Computed values

When In2NbVO8 (I-4, no. 82) is calculated with RPA@r2SCAN (remark: doubtful: the cell and its end members may not have kept one structure), the formation energy referenced to the I41/a phases of InVO4 and InNbO4 is -7.095 meV/atom.